With r²SCAN molecular dynamics, we obtain for a knocked-on selenium atom in tungsten diselenide (WSe2) (2H polytype, bonded to 3 W, 150-atom cell at 0 K, at r2SCAN+rVV10's lattice, kicked about 3° off [0001], 47° from pointing at a bonded neighbour, on a line that passes 0.2 Å from the Se atom 3.3 Å ahead, one trajectory after a recoil of 42.8 eV) an E_pot(t = 5.55 fs) − E_pot(perfect crystal) of 3.09 eV, an E_pot(t = 9.05 fs) − E_pot(perfect crystal) of 8.29 eV, an E_pot(t = 12.86 fs) − E_pot(perfect crystal) of 14.80 eV, an E_pot(t = 18.88 fs) − E_pot(perfect crystal) of 22.64 eV, an E_pot(t = 27.62 fs) − E_pot(perfect crystal) of 17.97 eV and an E_pot(t = 41.89 fs) − E_pot(perfect crystal) of 9.94 eV.
With HSE06 on r²SCAN geometries, we obtain for a knocked-on aluminum atom in aluminum arsenide (AlAs) in F-43m (bonded to 4 As, 144-atom cell at 0 K, kicked along [-1 0.15 0.55], 46° from pointing at a bonded neighbour, on a line that passes 1.1 Å from the As atom 4.6 Å ahead, one trajectory after a recoil of 29.7 eV) (remark: not checked against measurements) a trajectory's peak potential energy above that of the defect-free crystal of 22.27 eV.
Calculations on a recoiling W atom in WS2 (2H polytype, bonded to 6 S, 150-atom cell at 0 K, at r2SCAN+rVV10's lattice, kicked about 3° off the line of one of its bonds, towards that neighbour, 3° from pointing at a bonded neighbour, 130° from the c axis, on a line that passes 0.1 Å from the S atom 2.4 Å ahead, one trajectory after a recoil of 27.1 eV) with r²SCAN molecular dynamics yield an E_pot(t = 93.78 fs) − E_pot(perfect crystal) of 17.44 eV, an E_pot(t = 142.21 fs) − E_pot(perfect crystal) of 19.91 eV, an E_pot(t = 213.3 fs) − E_pot(perfect crystal) of 20.92 eV, an E_pot(t = 316.9 fs) − E_pot(perfect crystal) of 20.39 eV, an E_pot(t = 474.34 fs) − E_pot(perfect crystal) of 19.01 eV and an E_pot(t = 707.9 fs) − E_pot(perfect crystal) of 18.40 eV.
With PBEsol on r²SCAN geometries, we obtain for a recoiling Ga atom in InGaAs2 (CuAu-ordered zinc blende structure, bonded to 4 As, 144-atom cell at 0 K, kicked about 3° off [001], 55° from pointing at a bonded neighbour, on a line that passes 1.9 Å from the As atom 4.6 Å ahead, one trajectory after a recoil of 14.3 eV) (remark: not checked against measurements) a trajectory's peak potential energy above that of the defect-free crystal of 9.70 eV.
Calculations on a knocked-on nitrogen atom in gallium(III) nitride (GaN) in P63mc (wurtzite structure, bonded to 4 Ga, 192-atom cell at 0 K, kicked along [-0.79 -0.21 1 -0.34], 40° from pointing at a bonded neighbour, on a line that passes 1.2 Å from the Ga atom 1.5 Å ahead, one trajectory after a recoil of 42.8 eV) with r²SCAN molecular dynamics yield an E_pot(t = 25.83 fs) − E_pot(perfect crystal) of 19.59 eV, an E_pot(t = 39.42 fs) − E_pot(perfect crystal) of 22.09 eV, an E_pot(t = 58.09 fs) − E_pot(perfect crystal) of 27.42 eV, an E_pot(t = 87.38 fs) − E_pot(perfect crystal) of 30.35 eV, an E_pot(t = 129.49 fs) − E_pot(perfect crystal) of 28.83 eV and an E_pot(t = 195.67 fs) − E_pot(perfect crystal) of 22.40 eV.
With HSE06 on r²SCAN geometries, we obtain for a knocked-on antimony atom in gallium antimonide (GaSb) in F-43m (bonded to 4 Ga, 144-atom cell at 0 K, kicked about 3° off [111], 68° from pointing at a bonded neighbour, on a line that passes 2.3 Å from the Ga atom 4.5 Å ahead, one trajectory after a recoil of 11.9 eV) (remark: not checked against measurements) a trajectory's peak potential energy above that of the defect-free crystal of 11.04 eV.